{"compound": "InSbSSe2", "space_group": "P3m1", "system": "-0.5% uniaxial strain along [11-20]", "method": "OFR2", "calculated smallest direct gap [eV]": 0.569}